DFT results

| Crystal | Space group | Method | ε′(633 nm) | Imaginary part of the dielectric constant at a wavelength of 633 nm |
|---|---|---|---|---|
| Zn₉Mg₂Ca | R3̄m, No. 166 | DFT (r2SCAN) | -11 | 40 |
| Hf4NbIn3 | P4/mmm | DFT (r2SCAN) | 0.96 | 24 |
| PdZr₂Sc | I4/mmm, No. 139 | DFT (r2SCAN) | -8.7 | 19 |
| LaBa₂S₃ | C2/m, No. 12 | r²SCAN+rVV10 | 1.8 | 0.99 |
| NbTi₂HfC₄ | P2/m, No. 10 | DFT (r2SCAN) | 12 | 13 |
| RhScB₄ | Cmmm, No. 65 | DFT (r2SCAN) | 13 | 15 |
| AlGa₂Zn₉ | P4/mmm, No. 123 | DFT (r2SCAN) | -27 | 11 |
| GaInIrCa | Cmc2₁, No. 36 | DFT (r2SCAN) | -5.9 | 11 |
| BaNi2Al3 | Cmcm | DFT (r2SCAN) | 0.29 | 15 |
| Ag₉Zr | C2/m, No. 12 | DFT (r2SCAN) | -7.6 | 24 |
| Zn₃Au₂CuHf₃ | P6̄2m, No. 189 | DFT (r2SCAN) | -1.1 | 26 |
| L21 InAu₂La | - | DFT (r2SCAN) | -11 | 8.1 |
| rock-salt InSe | Fm-3m | DFT (r2SCAN) | 0.87 | 0.57 |
| InRu₂Si | P4/mmm, No. 123 | DFT (r2SCAN) | 7.8 | 14 |
| Y₄NS₃ | I4/mmm, No. 139 | DFT (r2SCAN) | -4.6 | 1.7 |
| Ni₉NbAs₂ | P4/mmm, No. 123 | DFT (r2SCAN) | -2.8 | 26 |